First-principles data

According to r2SCAN, substitutional tin on the phosphorus site in zinc-blende GaP (space group F4̄3m, no. 216) (spin magnetic moments of 2 and 1 μB in charge states +1 and 0, respectively) (remark: the spin is unsure; from an extrapolated curve; such barriers missed their lab check, and real ones can be far lower) has a classical hole capture barrier at charge 0 from the configuration coordinate diagram of 0.00 eV and an activation barrier for capture of a hole at charge 0, Marcus model of 0.00 eV.
At the PBEsol level, the band of the symmetric Mo-C stretch of C bonded to three Mo, O and Ru (mixed with the skeletal bend at C bonded to three Mo, O and Ru; symmetric Ru-C stretch of C bonded to three Mo, O and Ru; the higher in wavenumber of 2 such; one mode per cell) at the reacting site after the step Ru(dmbd)(CO)3 → Ru(dmbd)(CO)2* + CO* (dmbd = 2,3-dimethylbutadiene) on bare Mo(110) (1.1 nm² cell) (remark: such values missed their lab check in r2SCAN+rVV10; the product may have lower forms) shows a harmonic normal-mode frequency of 611 1/cm.
According to r2SCAN ΔSCF, an N atom (bonded to 5 Ti at 2.00 to 2.33 Å; 2.9 Å from the defect's centre; in the electrode's outer plane) at interstitial Cl (2.3 Å into the monoclinic ZrO2(010) from the electrode's outer plane) in a stack of TiN(001)/m-ZrO₂(010)/TiN(001) (+5.5 O/nm²) (remark: atoms' shifts narrowly missed their lab check; one small model of the interface) has a N 1s BE (vs. EF, calibrated to one measured line) of 396.32 eV and a N 1s core-level shift relative to the mean binding energy inside the defect-free electrode of -0.86 eV.
At the LAK on r2SCAN geometries level, a Zn atom (bonded to 4 O and 1 H; to 4 O without the defect; 2.00 Å from the defect) at interstitial H (charge -1; as H on metal; nearest metals Zn at 1.7 Å, Zn at 1.9 Å, Zn at 2.0 Å, Zn at 3.1 Å and Zn at 3.4 Å) in amorphous mixed oxide of indium, gallium and zinc in the atomic proportions 1:3:6 (remark: such values missed their lab check; a learned potential made the glass; usually not the lowest form at this charge; includes a lasting rearrangement of the glass) shows a ⁶⁷Zn NQCC (C_Q) of -26.0 MHz.
According to r2SCAN, an O atom (bonded to 2 In and 2 Zn at 2.00 to 2.14 Å) in amorphous mixed oxide of indium, gallium and zinc in the atomic proportions 2:1:3 (quenched structure 7, no defects) (remark: such values missed their lab check; a learned potential made the glass; the sign means little, as η is near 1) has a ¹⁷O quadrupolar coupling constant C_Q of 2.92 MHz and an electric-field-gradient (EFG) asymmetry η of 0.97.
At the ωB97M-V/SMD//B3LYP-D4 level, the first intermediate in the aqueous cleavage of the Si-N bond of Si(NHSiH3)2(NH2)-NHSiH3 (a cluster model of silicon nitride) by HF with HCl (3 further explicit waters, etchant at 1 mol/L, its parts already together, associative path; at this point: adduct) shows a Wiberg index of the scissile Si–N bond to the leaving group of 0.77, an intrinsic atomic orbital (IAO) charge on the Si center of 1.75 e, an intrinsic atomic orbital (IAO) charge of the departing nitrogen of -1.18 e and a Wiberg bond order of the new Si–F bond of 0.43.
At the r2SCAN ΔSCF on r2SCAN+rVV10 geometries level, an F atom (in F3S; bonded to S; one of 3 alike) of reacted SF4 (split into F3S (on Ir) and F (on Ir)) on adsorbate-free Ir(111) (surface concentration Γ = 0.98 nm⁻²) (remark: not checked against measurements; other products may be lower) shows a ΔEB(F 1s) + Φ(adsorbate-free surface), relative to the average over 4 F bonded to S in gaseous SF₄ of -4.23 eV, an initial-state part of the F 1s shift (relative to F bonded to S in gaseous SF4, a mean over 4 such atoms, after adding the adsorbate-free surface's work function) of -0.85 eV and a final-state (screening) part of the F 1s shift (relative to F bonded to S in gaseous SF4, a mean over 4 such atoms, after adding the adsorbate-free surface's work function) of -3.38 eV.
At the r2SCAN ΔSCF level, a defect pair of substitutional germanium on the aluminum site and substitutional zirconium on the aluminum site in wurtzite AlN (space group P6₃mc, no. 186) (charge 0, atom: N with 3 Al at 1.80 to 2.00 Å and 1 Zr at 2.01 Å, 2.0 Å from the defect) (remark: such values missed their lab check) shows a ΔBE(N 1s) vs. defect-free bulk of -1.47 eV, an initial-state contribution to the N 1s core-level shift relative to the perfect crystal of -1.17 eV and a screening contribution to the N 1s binding-energy shift with respect to the pristine crystal of -0.30 eV.
According to r2SCAN, an H atom (of a hydroxyl; nearest O at 0.970 and 2.43 Å; its O has In at 2.18 Å (which has 6 O), In at 2.19 Å (6 O)) at interstitial H (charge +1; as a hydroxyl; nearest metals In at 2.7 Å, In at 2.8 Å, Zn at 2.9 Å, Zn at 2.9 Å and Ga at 3.1 Å) in amorphous In-Ga-Zn oxide (In:Ga:Zn = 1:1:2) (remark: such values missed their lab check, which had only other elements; a learned potential made the glass) has a C_Q (e²qQ/h) of ²H of 0.289 MHz and an electric-field-gradient (EFG) asymmetry η of 0.03.
According to r2SCAN, Mn dopant on the Si lattice site at the Shockley partial with 30° between its line and Burgers vector in Si (space group Fd3̄m, no. 227) (Burgers vector 1/6⟨112⟩, line along ⟨110⟩, glide plane (111), core structure: glide set, with its core atoms paired along the line, one defect per 15.4 Å of line) (remark: this method missed its lab check) has a defect–dislocation binding energy at EF = EV + 0.14 eV, positive for attraction of 0.87 eV and a defect–dislocation binding energy at EF = EV + 0.73 eV, positive for attraction of 1.06 eV.
At the PBEsol ΔSCF on r2SCAN+rVV10 geometries level, an N atom (bonded to 2 C and Hf; one of 4 alike) of intact adsorbed Hf(NMe2)4 on β-Si3N4(10-10) with 4.5 NH2 and 4.5 NH per nm² (coverage 0.76 per nm²) (remark: its lab check passed, but had no case like this) shows a N 1s core-level binding energy (CLBE, from the surface's pre-adsorption vacuum level, aligned to one measured peak) of 401.05 eV and a N 1s core-level shift with respect to the substrate line of -0.42 eV.
At the BEEF-vdW on rescaled rev-vdW-DF2 geometries level, the hexagonal MoSi₂(101̄1) surface (Si-terminated) containing one Pd-on-Mo point defect at a depth of 1.2 Å (remark: the same calculation in rev-vdW-DF2 missed its lab check on pure metals) shows an E_sub (Pd replacing Mo, solid Pd and Mo as references) of 0.58 eV and a solute segregation energy (zero at the corresponding site 4.6 Å deep, negative where this site is more stable) of -0.94 eV.
According to HSE06, a defect pair of substitutional lanthanum on the zirconium site and substitutional tungsten on the hafnium site in Hf1 O4 Zr1 (space group Pc, no. 7) (polar orthorhombic phase, Hf and Zr in alternate (001) planes, charge -1, spin 1, about C1 symmetry, nucleus: Zr with 7 O at 2.04 to 2.25 Å, 3.43 Å from the atom with the most spin) (remark: hardly checked against measurements for such a metal; the isotropic part is numerically unsure by about 3 MHz; the isotropic part lacks core polarization) has a ⁹¹Zr hyperfine interaction tensor eigenvalue closest to zero of -5.34 MHz, a ⁹¹Zr principal hyperfine coupling constant of intermediate magnitude of -5.88 MHz and a zirconium-91 principal hyperfine coupling (largest in magnitude) of -6.57 MHz.
According to r2SCAN-D4//ωB97X-D3(BJ), gaseous AuBr2 (name: gold dibromide) (remark: not checked against measurements; this method's vertical and adiabatic electronic energies are in an impossible order, so at least one is poor) has an IE_v of 9.72 eV.
At the detailed balance with unit sticking on optB88-vdW//rev-vdW-DF2 level, AlCl2F adsorbed on Al-terminated D023-ZrAl3(110) (remark: the same calculation in rev-vdW-DF2 missed its lab check on binding energies) shows a log10(k_des/s⁻¹) at 200 °C of -6.7, a log10(k_des/s⁻¹) at 300 °C of -2.6 and a log10(k_des/s⁻¹) at 400 °C of 0.3.
According to PBE0-D3(BJ)/SMD//B3LYP-D4 with no outer waters, [Al(H₂O)₆]³⁺(aq) + C₂H₄NO₂⁻(aq) ⇌ [Al(C₂H₄NO₂)(H₂O)₄]²⁺(aq) + 2 H₂O (ligand, in any protonation state: glycinate) (remark: the same calculation in ωB97M-V/SMD missed its lab check; the method's mean absolute error on like measurements is 10.0 log units) has a base-10 logarithm of the binding constant K at 25 °C of 20.4.
According to HSE06, Li on Ga's site next to Sc on Ga's site in wurtzite GaN (space group P63mc) (charge 0, spin 1, about Cs symmetry, nucleus: Sc with 4 N at 2.02 to 2.11 Å, part of the defect, 4.61 Å from the atom with the most spin) (remark: transition-metal guests' couplings missed their lab check) has a weakest principal component of the scandium-45 hyperfine interaction of 0.34 MHz, a scandium-45 principal hyperfine parameter of second-largest magnitude of 0.36 MHz, a ⁴⁵Sc A-tensor principal component of largest magnitude of 4.08 MHz and a ⁴⁵Sc hyperfine A_iso (core-polarization term) of -0.43 MHz.
At the HSE06 level, Ga on Mg's site next to a vacancy of Mg in MgO (space group Fm-3m) (charge +2, spin 3/2, about C2v symmetry, nucleus: O with 5 Mg at 2.13 to 2.23 Å, with the most spin, mean of 2 alike) shows an isotropic hyperfine parameter a for ¹⁷O of -15.0 MHz, a ¹⁷O dipolar hyperfine coupling T (A∥ = a_iso + 2T) of -37.7 MHz, an oxygen-17 quadrupole coupling constant (QCC) of -14.2 MHz, an EFG asymmetry (Vxx − Vyy)/Vzz of 0.01, a Voronoi spin population of the atom of 0.763 electrons and a PAW-sphere s spin population of the atom of 0.011 electrons.
At the HSE06 level, gold at an interstitial site in 4H-SiC (4H polytype, charge 0, spin 1/2, about C1 symmetry, nucleus: Si with 4 C at 1.81 to 1.90 Å, 2.69 Å from the atom with the most spin) (remark: this charge is never the stable one; the isotropic part lacks core polarization) shows a ²⁹Si A-tensor principal component of least magnitude of -19.9 MHz, a median-magnitude eigenvalue of A(²⁹Si) of -20.2 MHz and a ²⁹Si HF tensor principal value Aii (largest in magnitude) of -22.3 MHz.
At the r2SCAN ΔSCF on HSE06 geometries level, an O atom (bonded to 1 Si at 1.57 Å and 1 Hf at 2.10 Å with an angle of 139°; 2.6 Å from the defect's centre; 1.8 Å into the amorphous SiO2 from the SiO2/HfO2 interface nearest the channel's lower face) at interstitial H (charge -1; 2.0 Å into the amorphous SiO2 from the Si0.75Ge0.25/SiO2 interface at the channel's lower face) in a stack of HfO₂/SiO₂ gate stack on Si₀.₇₅Ge₀.₂₅(001) biaxially strained to Si (remark: atoms' shifts narrowly missed their lab check; one small model of the interface; the alloy is an ordered stand-in; atoms move off their sites) shows an O 1s core-level shift relative to the mean binding energy inside the defect-free amorphous SiO₂ on the channel's upper face of -1.89 eV.
At the optB88-vdW//rev-vdW-DF2 level, the reaction Rh(EtCp)(cod)* → Rh(cyclo[CH2CH2CHCHCH2CHCHCH])(EtCp)* + H* on Rh(111) precovered with 5.7 NH per nm² (1.57 nm² cell, cod: 1,5-cyclooctadiene) (remark: the same calculation in rev-vdW-DF2 missed its lab check on clean surfaces' barriers; it binds differently on the clean surface) shows a ΔΔE_TS (covered − clean, each vs. gas phase) of 0.97 eV.
According to r2SCAN on HSE06 geometries, substitutional rhenium on the gallium site in monoclinic Ga₂O₃ (charge +1, spin 3/2, on the Ga site with 6 O at a mean 2.00 Å, about Cs symmetry, nucleus: Re with 6 O at 2.00 to 2.06 Å, part of the defect and with the most spin) (remark: transition-metal guests' couplings missed their lab check; the orbital term is left out, and may be large) has an anisotropic ¹⁸⁷Re hyperfine constant b (A∥ = a + 2b) of 5.01 MHz.
At the optB88-vdW//rev-vdW-DF2 level, atomic Cl adsorbed on Ru/Si-terminated CsCl-type RuSi(110) precovered with 8.2 Cl per nm² (in-plane cell area 0.97 nm²) (remark: the same calculation in rev-vdW-DF2 missed its lab check on clean surfaces; the surface itself rearranges; the layer rearranges into a higher form than its reference, and a lower one may exist; the layer has a lower arrangement that the search missed; the search may have missed a lower arrangement of the layer) shows an E_ads (negative if bound) of -2.28 eV and a shift in adsorption energy vs. the clean surface (positive if weaker) of 0.70 eV.
According to LC-ωPBE-D3(BJ)/SMD//B3LYP-D4, the aqueous cleavage of the Si-N bond of Si(NHSiH3)(OH)2-NHSiH3 (a cluster model of silicon nitride) by F⁻ with NH4⁺ (3 further explicit waters, etchant at 1 mol/L, its parts already together, associative path) (remark: this method missed its lab check) has a Gibbs free energy of the reactant complex relative to the separated reactants at 25 °C of 22.1 kJ/mol, a Gibbs free energy change at 25 °C from the separated reactants to transition state 1 (Si-F bond-forming step) of 47.0 kJ/mol, a Gibbs free energy of the first intermediate (adduct) relative to the separated reactants at 25 °C of 33.2 kJ/mol, a Gibbs free energy change from the isolated reactants to the second transition state (hydrogen transfer) at 25 °C of 42.6 kJ/mol, a ΔG(IM2) relative to isolated reactants (adduct, T = 25 °C) of 24.9 kJ/mol and a G(TS3, Si-N breaking) − ΣG(isolated reactants) at 25 °C of 33.9 kJ/mol.
According to PBEsol on HSE06 geometries, a defect pair of substitutional indium on the hafnium site and substitutional nitrogen on the oxygen site in monoclinic HfO₂ (space group P2₁/c, no. 14) (charge +1, spin 1/2, on the O site with 3 Hf at a mean 2.08 Å, about C1 symmetry, nucleus: Hf with 7 O at 2.05 to 2.27 Å, 3.08 Å from the atom with the most spin) has a Voronoi spin population of the atom of 0.007 electrons.
According to r2SCAN+rVV10 on rev-vdW-DF2 geometries, an ordered monolayer of the phosphonic acid C12H27O3P (R-PO(OH)2 → RPO3* + H2, R = dodecyl) on pristine (110) face of NiAl (Γ = 3.46 molecules nm⁻², 2/cell) (remark: not checked against measurements; the molecules pull a cation off the surface, and may etch it) has a ΔE_rxn per molecule (vs uncoated surface + gas, negative if favourable) of -3.90 eV.
At the HSE06 on r2SCAN geometries level, Cd1 S1 (space group F4̄3m, no. 216) (under (111)[11̄0] shear, all other stress components relaxed) (remark: on a coarse k-mesh that may miss the band edges) shows a band gap at the r2SCAN maximum stress of 1.69 eV.
According to G₀W₀@r2SCAN + r2SCAN relaxation energies, silver at an interstitial site in B1 N1 (space group F4̄3m, no. 216) (remark: a lower state may be missing; not converged with the cell's size; less sure for a partly filled d or f shell; the host's gap may be too narrow; the guest may have taken a host atom's site; not checked against measurements) has an E(+/−) - E_VBM of 3.31 eV.
According to harmonic transition-state theory on optB88-vdW//rev-vdW-DF2, the reaction Ru(hfac)2(CO)2* → Ru(hfac)2(CO)* + CO* on Ru(0001) precovered with 3.8 CO per nm² (1.59 nm² cell, hfac: hexafluoroacetylacetonate) (remark: the same calculation in rev-vdW-DF2 missed its lab check on clean surfaces' barriers; any barrier to entering the layer is left out; may be too fast, as any rise to the separated fragments isn't counted) has a log10 of the unblocked reaction probability per gas-surface encounter at 300 °C (no blocking by the layer) of 0.0.
According to HSE06, a defect pair of substitutional gallium on the aluminum site and copper at an interstitial site in sapphire (Al₂O₃) (charge 0, spin 1/2, about C3 symmetry, nucleus: Al with 6 O at 1.84 to 1.99 Å, 3.35 Å from the atom with the most spin, mean of 3 alike) (remark: this charge is never the stable one; the sign means little, as η is near 1) has a ²⁷Al CQ of -2.59 MHz and an EFG asymmetry (Vxx − Vyy)/Vzz of 0.95.
According to LAK on r2SCAN geometries, an O atom (bonded to 2 In and 2 Zn; 3.73 Å from the defect) at interstitial H (charge -1; as H on metal; nearest metals Zn at 1.6 Å, Zn at 2.4 Å, Zn at 2.4 Å, Zn at 2.7 Å and Zn at 3.2 Å) in amorphous In-Zn-O with In:Zn = 1:3 (remark: such values missed their lab check; a learned potential made the glass; usually not the lowest form at this charge; includes a lasting rearrangement of the glass) has a ¹⁷O quadrupolar coupling constant C_Q of -2.30 MHz.
At the PBEsol level, anatase-phase TiO₂ with 1 Ti replaced by W and 2 O replaced by N in a cell of 16 formula units (lowest-energy configuration found, zero stress, space group Pm, axes of the ideal anatase cell with a ≤ b) (remark: not checked against measurements; includes local shifts around the defects) shows a mean Ti polar displacement along the a axis of 0.000 Å, an average Ti polar off-centering along b of 0.000 Å, a polar displacement parallel to c averaged over titanium sites of 0.002 Å and a polarization P from ionic displacements and formal charges of 4.2 μC cm⁻².